Computed values

clean α-Al2O3(0001) surface, surface Al atom (bonded to 3 O, and to N of the adsorbate; 0.2 Å above the adsorbate-free surface's top heavy atom) beside intact adsorbed N2, surface coverage 0.73 nm⁻² | HSE06 ΔSCF on r2SCAN+rVV10 geometries (remark: its calibration, in a metal, may not carry over) | Al 2p3/2 binding energy (referenced to the vacuum level of the adsorbate-free surface, calibrated to one measured line): 78.94 eV
bare NiAl(110), Al atom (bonded to 3 C, and to 2 Ni and Al of the surface) of intact adsorbed AlMe3, coverage 1.08 per nm² | PBEsol ΔSCF on r2SCAN+rVV10 geometries (remark: its lab check passed, but had no case like this; its calibration, in a metal, may not carry over) | Al 2p3/2 binding energy (referenced to the Fermi level, calibrated to one measured line): 72.37 eV
bare AlN(10-10), surface Al atom (bonded to 3 N, and to O of the adsorbate; 0.1 Å above the adsorbate-free surface's top heavy atom) beside reacted H2O (split into OH (on Al) and H (on N)), coverage 1.08 per nm² | r2SCAN ΔSCF on r2SCAN+rVV10 geometries (remark: its lab check passed, but had no case like this; its calibration, in a metal, may not carry over; other products may be lower) | Al 2p3/2 binding energy (referenced to the vacuum level of the adsorbate-free surface, calibrated to one measured line): 77.83 eV